First-principles data

HSE06 run on CsPdH2 (Cmcm) finished: computed Eg = 0.00 eV